DFT results

Formula  System  Functional  Remark  Intensity-weighted band centre (harmonic) [cm-1]  Harmonic vibrational frequency upon H-to-D isotopic substitution [cm-1]
OH-terminated α-cristobalite SiO2(101) with 4.9 single Si-OH groups per nm²  band of the rock of CH3 bonded to O (6 modes per cell) at the reacting site before the step O-Hf(OMe)3* → O-HfH(OMe)2* + H2C=O (earlier: Hf(OMe)4 monomer binds at O-H and loses OMe as MeOH), lateral cell size 1.6 nm²  r2SCAN+rVV10  such values missed their lab check in r2SCAN+rVV10  1180  913